compound	space group	system	method	result
Rh<sub>2</sub>Ge	#62	-	r²SCAN+SOC	density of states within about 0.4 eV of the Fermi level 0.679 states/eV per atom
Cu<sub>3</sub>Sn	#194	substitutional arsenic on the copper site, 1 in 18	HSE06	density of states within about 0.4 eV of the Fermi level 0.222 states/eV per atom
Lu2Ni2Sn	P4/mbm	-	PBEsol	density of states within about 0.4 eV of the Fermi level 0.622 states/eV per atom
VMoPt<sub>14</sub>	#123	neutral hydrogen in an interstitial position, 32-atom cell	MGGAC	density of states within about 0.4 eV of the Fermi level 0.890 states/eV per atom; spin polarisation near the Fermi level 14.94 %; net spin moment of the cell 2.842 μB; largest spin moment on one atom 1.571 μB